Computed values

baddeleyite-type hafnia, Pd-on-Hf substitution (Pd_Hf), charge +2, spin 1, about C1 symmetry, nucleus: Pd with 6 O at 1.94 to 2.10 Å, part of the defect, 2.0 Å from the atom with the most spin by hybrid DFT (HSE06) → Voronoi spin population of the atom 0.060 electrons, s-orbital spin population in the atom's PAW sphere -0.001 electrons, net p-electron spin within the atom's projector augmented-wave sphere -0.004 electrons, atomic d spin population ρd (PAW sphere) 0.067 electrons
4H-silicon carbide, vanadium-on-Si substitution neighboring a C monovacancy, 4H polytype, charge +1, spin 1, on the hexagonal site of C and the hexagonal site of Si, about C3v symmetry, nucleus: V with 3 C at 2.01 to 2.02 Å, part of the defect and with the most spin by DD-PBE0 on HSE06 geometries → Voronoi spin population of the atom 1.668 electrons